DFT results

With PET-MAD-S 1.6 (machine-learned potential), we obtain for Na4GaI5 in C2/m an E_form of -1.35 eV atom⁻¹.